DFT results

CdGeTeO$_6$ in P312, trigonal, neutral O vacancy, pure-element reservoirs, 27-atom supercell by MACE-MPA-0 (machine-learned potential) -> formation energy 2.56 eV
BaPtZn(11$\bar{2}$0) surface in P$\bar{6}$m2, hexagonal, d$_{slab}$ = 8.8 Å by HISS -> WF 2.72 eV
FrVTe2 in C2/c, (001) surface, 5.6 Å film by r2SCAN -> net magnetic moment μ 0.50 Bohr magnetons per atom
Ti$_2$SnPtSe$_8$ in C2/m, monoclinic, two-dimensional (2D) nanosheet, 2 ML by HISS -> theoretical minimum direct band gap 1.472 eV
TaMn$_5$Al$_4$(101) surface in P4/mmm, tetragonal, d$_{slab}$ = 11.7 Å by r2SCAN -> specific surface energy 1.96 J m-2
copper indium telluride in Pmn2$_1$, orthorhombic by HSE06 -> theoretical VBM–CBM gap 0.32 eV [lab value: CuInTe2 (chalcopyrite, I-42d): band gap 0.96 eV (300 K)]
HfCu$_2$(10$\bar{1}$1) surface in P6/mmm, hexagonal, d$_{slab}$ = 11.2 Å by PBEsol -> electronic density of states near the Fermi level (within about 0.2 eV) 0.661 states/eV per atom
Li$_2$TaNbO$_6$ in Pmm2, orthorhombic, S incorporated on the O sublattice (next to 1 Nb), 1 in every 18 substituted by rev-vdW-DF2 (remark: doubtful: it includes the strain energy of another functional's geometry) -> substitution energy E$_{sub}$ 3.17 eV
MoGeO$_2$(11$\bar{2}$0) surface in R$\bar{3}$m, rhombohedral, d$_{slab}$ = 5.6 Å by PBEsol -> theoretical VBM–CBM gap 0.00 eV
SrLaAuSTe$_2$(010) surface in Cmcm, orthorhombic, d$_{slab}$ = 7.2 Å by HISS+SOC -> theoretical minimum direct band gap 1.750 eV
Li$_2$CaBr$_4$(110) surface in C2/m, monoclinic, d$_{slab}$ = 4.0 Å by PBEsol+D3(BJ) -> valence band maximum below the vacuum level 6.63 eV
W2Ru3Co3 in P-6m2, neutral W-on-Co antisite, 24-atom cell, from the pure elements by PBEsol -> formation energy 0.85 eV
BiNO$_4$ in Aem2, orthorhombic, neutral O vacancy (site 1 of 3), supercell of 48 atoms by rVV10 -> average outward displacement of the defect's nearest neighbors -0.019 Å, maximum host-atom displacement Δr$_{max}$ 0.584 Å
SnGeS$_2$Se$_2$ in P2$_1$/m, monoclinic, two-dimensional (2D) nanosheet, 4 ML by rVV10 (remark: doubtful: the cell may not be fully relaxed) -> EA 5.74 eV
CdZn$_2$Te$_3$ in C222$_1$, orthorhombic, Hg incorporated on the Zn sublattice (site 2 of 2), 1 in every 8 substituted by GW (G0W0 from PBEsol) -> theoretical max. energy gap near E$_F$ 1.518 eV, theoretical electronic gap between occupied and empty levels 1.518 eV
chalcopyrite silver indium sulfide in I$\bar{4}$2d, tetragonal, Sc incorporated on the Ag sublattice, 1 in every 8 substituted by r²SCANh (remark: doubtful: the moment doesn't fit the electron count, so bands are partly filled on this k-mesh) -> theoretical max. energy gap near E$_F$ 1.091 eV, theoretical electronic gap between occupied and empty levels 0.000 eV, total magnetic moment per cell 1.25 μ_B, largest single-site spin moment (m$_{max}$) 0.264 μ_B [lab value: undoped AgInS2 (chalcopyrite, I-42d): band gap 1.9 eV (direct, at unspecified low temperature, electroreflectance)]